* Al (Fm3̄m), (111) cleavage through a layer of substitutional V on Al sites, 3.63 V atoms/nm² (1 per 4 primitive surface cells), charge-neutral supercell, cleaved between atomic layers 2.30 Å apart: RPBE on rescaled r²SCAN geometries (remark: the same calculation in r2SCAN missed its lab check) change in the relaxed work of separation per V atom (its segregation energy from the crystal to the new surface, negative if it embrittles) 0.40 eV, relative change in the relaxed work of separation (from the pure crystal's) 14.7 %